monolayer ZrS2 on TaS2 / r2SCAN+rVV10 with HSE06 band edges (remark: this method failed a lab check: a barrier's change between two contacts, against spectra) / n-type SBH 1.016 eV / p-type SBH 0.97 eV
F-43m CdS (110) grown on F-43m YPtSb (110) / r2SCAN+rVV10 / work per unit area to separate the interface into two free surfaces 1.13 J m⁻² / shortest interatomic distance across the interface 2.56 angstrom / dipole potential step across the interface 0.90 eV